First-principles data

At the r2SCAN+rVV10 level, Cs3Sb (P63/mmc, No. 194) shows a calculated electronic band gap of 0.28 eV. In experiments on Cs3Sb (cubic), the band gap is 1.6 eV.
At the r2SCAN+U level, Cu2NiO4 (C2/c, No. 15) shows an electron mass in a direction 13° away from the perpendicular to the b–c plane of 3.9 m₀, a m_e* along b of 6.0 m₀ and an electron mass 13° off the c-axis of 6.7 m₀.